Computed values

We ran r²SCAN-D4//ωB97X-D3(BJ) on Pt(NH$_{2}$)F$_{5}$ + NH$_{3}$ → Pt(NH$_{2}$)$_{2}$F$_{4}$ + HF (gas-phase protonolysis) (remark: the same calculation in ωB97M-V missed its lab check on transition metals' reaction enthalpies; spin-contaminated; a species has a lower, rearranged form; strong spin-orbit coupling is left out) and found that its Δ$_{r}$H(298 K) is -89.0 kJ/mol.